First-principles data

Task: estimate the detailed balance with unit sticking on rev-vdW-DF2 result for Mo(PhEt)2 adsorbed on Mo(321) (PhEt: ethylbenzene) (remark: this method missed its lab check on binding energies).
Answer: log10 k_des(200 °C) in s⁻¹ -44.2, log10 k_des(300 °C) in s⁻¹ -33.4 and log10 k_des(400 °C) in s⁻¹ -25.8

Task: estimate the detailed balance with unit sticking on r²SCAN+rVV10//rev-vdW-DF2 result for SiFI3 adsorbed on Mo/Si-terminated tetragonal MoSi2(110) (remark: the same calculation in rev-vdW-DF2 missed its lab check on binding energies).
Answer: log10 k_des(200 °C) in s⁻¹ -14.0, log10 k_des(300 °C) in s⁻¹ -8.6 and log10 k_des(400 °C) in s⁻¹ -4.8

Q: What does detailed balance with unit sticking on optB88-vdW//rev-vdW-DF2 give for Al3Sc(111) slab with Al/Sc termination carrying adsorbed Al(CH3CH(CH2)CH3)3 (remark: the same calculation in rev-vdW-DF2 missed its lab check on binding energies)?
A: The log10 k_des(200 °C) in s⁻¹ is 1.4, the log10 k_des(300 °C) in s⁻¹ is 4.4 and the log10 k_des(400 °C) in s⁻¹ is 6.5.

Q: What does detailed balance with unit sticking on rev-vdW-DF2 give for HF* on Al-terminated Al3Ta(110) (remark: this method missed its lab check on binding energies)?
A: The log10 k_des(200 °C) in s⁻¹ is 10.8, the log10 k_des(300 °C) in s⁻¹ is 11.3 and the log10 k_des(400 °C) in s⁻¹ is 11.5.

Q: What does detailed balance with unit sticking on optB88-vdW//rev-vdW-DF2 give for CH3CHNCH3 on the Si-terminated IrSi(011) surface (axes b < a < c) (remark: the same calculation in rev-vdW-DF2 missed its lab check on binding energies)?
A: The log10 k_des(200 °C) in s⁻¹ is 0.1, the log10 k_des(300 °C) in s⁻¹ is 3.0 and the log10 k_des(400 °C) in s⁻¹ is 5.1.

Q: What does detailed balance with unit sticking on rev-vdW-DF2 give for SiBr2I2 adsorbed on Si-terminated NbSi2(10-12) (remark: this method missed its lab check on binding energies)?
A: The log10 k_des(200 °C) in s⁻¹ is 9.8, the log10 k_des(300 °C) in s⁻¹ is 11.0 and the log10 k_des(400 °C) in s⁻¹ is 11.9.

Task: estimate the detailed balance with unit sticking on optB88-vdW//rev-vdW-DF2 result for CH3NH2/Ru(0001) (remark: the same calculation in rev-vdW-DF2 missed its lab check on binding energies).
Answer: log10 k_des(200 °C) in s⁻¹ 2.8, log10 k_des(300 °C) in s⁻¹ 5.2 and log10 k_des(400 °C) in s⁻¹ 6.8

Q: What does detailed balance with unit sticking on optB88-vdW//rev-vdW-DF2 give for cyclo[C(CH2CH3)CH2CH2CH2CH] on Ru/Si-terminated RuSi(110) in the CsCl structure type (remark: the same calculation in rev-vdW-DF2 missed its lab check on binding energies)?
A: The log10 k_des(200 °C) in s⁻¹ is 8.9, the log10 k_des(300 °C) in s⁻¹ is 10.4 and the log10 k_des(400 °C) in s⁻¹ is 11.5.